Simulation summary

Within r2SCAN, TiB2 in P6/mmm (AlB2-type structure, in shear on (10-10) along [-12-10], other stresses relaxed) is found to have a B–B distance for the most elongated B–B neighbor pair under 0% shear strain of 1.746 Å, a B–B distance for the most elongated B–B neighbor pair under 1.4% shear strain of 1.755 Å, a B–B distance for the most elongated B–B neighbor pair under 3.5% shear strain of 1.768 Å, a B–B distance for the most elongated B–B neighbor pair under 7% shear strain of 1.793 Å, a B–B distance for the most elongated B–B neighbor pair under 10.5% shear strain of 1.819 Å and a B–B distance for the most elongated B–B neighbor pair under 14% shear strain of 1.848 Å.